First-principles data

crystal, symmetry, case, method, isotropic surface stress f (tensile positive) [N/m]
AgInO(SO4), "C2/c, No. 15", "(100) slab, O-terminated, with O and AgInOS beneath", r2SCAN, 1.1
Ba4LaO5, "I4, No. 79", "(130) slab, O-terminated, with Ba4LaO3 beneath", r2SCAN, 1.8
MnCo, Pm-3m, "(111) surface, ending in half a plane of Co over Mn", r2SCAN, -0.3
BaMn2F6, "P-31m, No. 162", "(11-20) slab, terminated by 2 F, with F beneath", r2SCAN+U, 0.1
LaCuTeS, "P2_1/c, No. 14", "(11-1) slab, Te-terminated, with Cu beneath", r2SCAN, 0.4
KZnSb, "P6_3/mmc, No. 194", "(11-24) slab, KZnSb-terminated, with KZnSb beneath", r2SCAN+rVV10, 0.1
RhAu2Zn3, "P4/mmm, No. 123", "(001) slab, terminated by a half-occupied layer of Zn, with Au, Zn and Rh beneath", r2SCAN, 0.0
La3Ga4Al2, "C2/m, No. 12", "(100) slab, terminated by a half-occupied layer of La, with Ga beneath", r2SCAN, 0.1
delafossite copper(I) ferrite, "R-3m, No. 166", "(11-20) slab, CuFeO2-terminated, with CuFeO2 beneath", r2SCAN+U, 0.8
ordered MgTe0.8Se0.2, "P3m1, No. 156", "(11-20) slab, Mg5Te4Se-terminated, with Mg5Te4Se beneath", r2SCAN+rVV10, 0.3
Nb3As, "P4_2/n, No. 86", "(110) slab, Nb-terminated, with Nb and Nb beneath", r2SCAN, 0.5
HoNiGe2, "Cmcm, No. 63", "(131) slab, Ni-terminated, with Ge beneath", r2SCAN, 1.7
inverse Heusler Fe2CoGa, -, "(100) slab, terminated by a half-occupied layer of FeGa, with FeCo beneath", r2SCAN, 3.6
Sc5SeS4, Immm, "(011) surface, ending in half a plane of Se over Sc", r2SCAN, 1.6
DyZn2, "Imma, No. 74", "(011) slab, DyZn-terminated, with Zn beneath", r2SCAN, 0.9
U4Al7Si5, I4/mmm, "(112) surface, ending in U4Al7Si5 over U4Al7Si5", r2SCAN, -0.5
BaPtGa2, "Cmcm, No. 63", "(100) slab, BaPtGa2-terminated, with BaPtGa2 beneath", r2SCAN, 0.6
bcc elemental sodium, -, "(100) slab, Na-terminated, with Na beneath", r2SCAN, 0.3
Ca2PtRhO6, C2/m, "(010) surface, ending in Ca2PtRhO6 over Ca2PtRhO6", r2SCAN, -0.4
Sc3IrAg2, "Cmmm, No. 65", "(010) slab, Sc2IrAg-terminated, with Sc2Ag2 beneath", r2SCAN, 1.9
La6OsI10, "P-1, No. 2", "(010) slab, I-terminated, with I and LaI beneath", r2SCAN+rVV10, 0.0
Sc2FeSi2, "C2/m, No. 12", "(001) slab, Sc-terminated, with Si beneath", r2SCAN, 1.1
Sc4SeS2, "R-3m, No. 166", "(0001) slab, terminated by a half-occupied layer of Se, with Sc beneath", r2SCAN, 1.6
cubic PbTiO3, Pm-3m, "(310) surface, ending in half a plane of O over PbTiO", r2SCAN, 0.9